At the PBE+D3(BJ) level, β-NaFeO2-type magnesium silicon nitride shows a formation energy of -1.3 eV/atom.